Task: estimate the HSE06 ΔSCF on r2SCAN geometries result for substitutional Ti on the Zr site complexed with an O vacancy in baddeleyite (zirconium(IV) oxide) (charge +2, on the O site with 3 Zr at 2.05 to 2.16 Å, atom: Ti with 6 O at 1.89 to 2.27 Å, part of the defect) (remark: such values missed their lab check, which had only other elements).
Answer: Ti 2p XPS chemical shift vs. Ti on the Zr site (q = 0) 0.33 eV

Task: estimate the HSE06 ΔSCF on r2SCAN geometries result for substitutional Si on the Hf site complexed with substitutional Ti on the Hf site in baddeleyite-type hafnium(IV) oxide (charge 0, atom: Ti with 6 O at 1.83 to 2.28 Å, part of the defect) (remark: such values missed their lab check, which had only other elements).
Answer: Ti 2p XPS chemical shift vs. Ti on the Hf site (q = 0) -0.17 eV

Task: estimate the r2SCAN ΔSCF result for a Ti atom (bonded to 1 O at 2.05 Å and 5 N at 2.08 to 2.15 Å; bonded to the added O; 4.2 Å into the electrode from the electrode's other outer plane) at interstitial O (2.4 Å into the electrode from the electrode's outer plane) in a stack of (010)-oriented monoclinic ZrO2 between two (001)-oriented TiN electrodes with O added at an areal density of 5.5 nm⁻² (remark: atoms' shifts narrowly missed their lab check; one small model of the interface; includes a wider rearrangement of the stack; atoms move off their sites).
Answer: Ti 2p CLS vs. the same atom with the defect absent 0.11 eV